Simulation summary

According to r²SCAN+rVV10 with HSE06 band edges, the point defect v_S in 1T-SnSeS (remark: further charges may be stable) has an unpaired electron count at charge +2 of 0.00, an unpaired electron count at charge +1 of 1 and an unpaired electron count at charge 0 of 0.00.

At the r²SCAN with HSE06 band edges level, Mg on Li's site in KLi4NbO5 (P-1) (site 2i at 0.16 -0.0 0.38) shows an unpaired electron count at charge +1 of 0.00 and an unpaired electron count at charge 0 of 1.